[DFT-HSE06] hexagonal La2O3 (P-3m1), vacancy of O next to a vacancy of O, charge -3, spin 3/2, on the O site with 4 La at a mean 2.39 Å and the O site with 4 La at a mean 2.39 Å, about C2h symmetry, nucleus: La with 6 O at 2.37 to 2.84 Å, 3.72 Å from the atom with the most spin, mean of 4 alike (remark: hardly checked against measurements for such a metal; the ground state is unsure; the orbital term is left out, and may be large; the isotropic part lacks core polarization): isotropic ¹³⁹La hyperfine coupling a = 12.7 MHz, axial ¹³⁹La hyperfine coupling b (A∥ = a + 2b) = -3.67 MHz